compound & system & functional & remark & energy of reaction per attached molecule starting from the unfunctionalised substrate and the gas (negative if downhill) [eV] \\
\hline
bare Cu(100) & ordered monolayer of the thiol C6H6S (R-SH → RS* + ½ H2, R = phenyl), 5.26 molecules per nm², 2 per cell & BEEF-vdW on rev-vdW-DF2 geometries & not checked against measurements; without the metal adatoms that real thiolates bind & -1.09 \\